Task: estimate the r²SCAN+rVV10 result for a 2D form of orthorhombic ordered Sn0.5Ge0.5Te (Pmc2_1) (1-layer-thick film).
Answer: calculated Eg 1.0 eV

Q: What does HSE06+D3 give for monoclinic Ta3VS10 (Pm)?
A: The calculated Eg is 1.6 eV.

Task: estimate the WC result for the (11-20) surface of Ag6Cu (R-3m) (7.1 Å film).
Answer: calculated Eg 0.0 eV

Task: estimate the HSE06 result for the (10-10) facet of rhombohedral AgCrTe2 (R-3m) (5.7 Å thick film).
Answer: calculated Eg 0.0 eV